Computed values

Q: What does r2SCAN+rVV10 give for a chemically disordered alloy of GaTe0.25Se0.75 in P63/mmc?
A: The alloy formation energy relative to the end members is 11.5 meV atom⁻¹, the regular-solution interaction parameter is 0.122 eV per shared site, the ρ is 5.10 g/cm^3 and the volume in excess of the Vegard's law prediction is 0.8 %.

Q: What does r2SCAN+rVV10 give for a chemically disordered alloy of W0.625Cr0.375Te2 in P63/mmc?
A: The alloy formation energy relative to the end members is 30.0 meV atom⁻¹, the regular-solution interaction parameter is 0.384 eV per shared site, the net spin magnetic moment per atom is 0.00 Bohr magnetons per atom, the ρ is 8.32 g/cm^3 and the volume in excess of the Vegard's law prediction is 0.1 %.

Task: estimate the r2SCAN+rVV10 result for a chemically disordered alloy of Sb2S1.875Se1.125 in Pnma.
Answer: alloy formation energy relative to the end members 5.1 meV atom⁻¹, regular-solution interaction parameter 0.036 eV per shared site, ρ 5.02 g/cm^3 and volume in excess of the Vegard's law prediction 0.6 %

Q: What does r2SCAN give for a chemically disordered alloy of Al2.5Rh1.5C3 in R-3m (remark: The cell didn't keep the structure that is given, since its atoms moved up to 0.9 Å from their sites, so its values are those of a distorted form; Its Rh was calculated without spin, though such an ion may have a moment. In our three tests the state with spin was the lower, so these values may be a wrong state's)?
A: The alloy formation energy relative to the end members is 209.9 meV atom⁻¹, the regular-solution interaction parameter is 1.567 eV per shared site, the ρ is 5.21 g/cm^3 and the volume in excess of the Vegard's law prediction is 0.5 %.

Task: estimate the r2SCAN result for a chemically disordered alloy of Y1.875Sb0.125O3 in Ia-3.
Answer: alloy formation energy relative to the end members 6.2 meV atom⁻¹, regular-solution interaction parameter 0.266 eV per shared site, ρ 5.09 g/cm^3 and volume in excess of the Vegard's law prediction -0.6 %

Q: What does r2SCAN give for a chemically disordered alloy of Ba0.238Pb0.762TiO3 in P4mm?
A: The alloy formation energy relative to the end members is 3.0 meV atom⁻¹, the regular-solution interaction parameter is 0.083 eV per shared site, the ρ is 7.26 g/cm^3 and the volume in excess of the Vegard's law prediction is -0.6 %.

Q: What does r2SCAN+rVV10 give for a random alloy of Mo0.103W0.897S2 in R3m?
A: The alloy formation energy relative to the end members is -0.6 meV atom⁻¹, the regular-solution interaction parameter is -0.020 eV per shared site, the ρ is 7.30 g/cm^3 and the volume in excess of the Vegard's law prediction is 0.1 %.

Task: estimate the r2SCAN result for a chemically disordered alloy of Mn0.5Ga0.5Ni in Pm-3m (remark: The cell didn't keep the structure that is given, since it was strained by 7%, so its values are those of a distorted form).
Answer: alloy formation energy relative to the end members -13.2 meV atom⁻¹, regular-solution interaction parameter -0.106 eV per shared site, net spin magnetic moment per atom 1.22 Bohr magnetons per atom, ρ 8.29 g/cm^3 and volume in excess of the Vegard's law prediction 0.2 %

Task: estimate the r2SCAN result for a random alloy of La0.375Bi0.625VO4 in I41/amd.
Answer: alloy formation energy relative to the end members 3.1 meV atom⁻¹, regular-solution interaction parameter 0.079 eV per shared site, ρ 5.62 g/cm^3 and volume in excess of the Vegard's law prediction 0.1 %

Task: estimate the r2SCAN+U result for a chemically disordered alloy of Gd0.625Y0.375VO3 in Pnma.
Answer: alloy formation energy relative to the end members 0.7 meV atom⁻¹, regular-solution interaction parameter 0.015 eV per shared site, net spin magnetic moment per atom 0.48 Bohr magnetons per atom, ρ 6.69 g/cm^3 and volume in excess of the Vegard's law prediction 0.0 %

Task: estimate the r2SCAN+U result for a random alloy of Gd0.75Ca0.25TiO3 in Pnma.
Answer: alloy formation energy relative to the end members 1.1 meV atom⁻¹, regular-solution interaction parameter 0.030 eV per shared site, net spin magnetic moment per atom 0.90 Bohr magnetons per atom, ρ 6.35 g/cm^3 and volume in excess of the Vegard's law prediction 0.2 %

Task: estimate the r2SCAN result for a random alloy of CuAl0.25In0.75S2 in I-42d.
Answer: alloy formation energy relative to the end members 7.3 meV atom⁻¹, regular-solution interaction parameter 0.155 eV per shared site, ρ 4.47 g/cm^3 and volume in excess of the Vegard's law prediction 0.0 %

Task: estimate the r2SCAN result for a chemically disordered alloy of La0.75Y0.25NbO4 in C2/c.
Answer: alloy formation energy relative to the end members 7.4 meV atom⁻¹, regular-solution interaction parameter 0.237 eV per shared site, ρ 5.78 g/cm^3 and volume in excess of the Vegard's law prediction 0.1 %

Q: What does r2SCAN give for a chemically disordered alloy of BaSi0.5Ge0.5O3 in P212121?
A: The alloy formation energy relative to the end members is 2.9 meV atom⁻¹, the regular-solution interaction parameter is 0.059 eV per shared site, the ρ is 4.72 g/cm^3 and the volume in excess of the Vegard's law prediction is 0.0 %.

Q: What does r2SCAN give for a chemically disordered alloy of Nb3Te0.75Bi0.25 in Pm-3n?
A: The alloy formation energy relative to the end members is -2.8 meV atom⁻¹, the regular-solution interaction parameter is -0.059 eV per shared site, the ρ is 9.58 g/cm^3 and the volume in excess of the Vegard's law prediction is -0.1 %.

Q: What does r2SCAN+U give for a random alloy of V0.25Mn0.75O2 in P42/mnm?
A: The alloy formation energy relative to the end members is -8.3 meV atom⁻¹, the regular-solution interaction parameter is -0.133 eV per shared site, the ρ is 5.06 g/cm^3 and the volume in excess of the Vegard's law prediction is 0.1 %.